hafnium zirconium nitride (Hf4ZrN5) (I4/mmm, #139), point defect Sn_{Hf} (site 2 of 2), 25% Sn doping by GGA-PBEsol => density of electronic states g(E) within roughly 0.4 eV on either side of the Fermi level 0.252 states/eV per atom
lithium tantalum sulfide (LiTa2S4), neutral point defect v_{Ta} in a sheet, 28-atom simulation cell by GGA-PBEsol => vertical distance between the top and bottom atoms 9.547 Å, mean outward relaxation of the nearest neighbours around the defect 0.029 Å, largest atomic shift in the host crystal 0.179 Å
osmium diselenide (OsSe2) (Pa-3, #205), (001) surface plane, 11.9 Å thick film by GGA-PBEsol => ⟨dNN⟩ 2.414 Å, vertical distance between the film's topmost and bottommost nuclei 10.35 Å, shortest interatomic contact 2.340 Å
(10-10) wurtzite cadmium(II) selenide surface (P63mc, #186), 7.6 Å thick film by GGA-PBE => γ_surf 0.24 J/m^2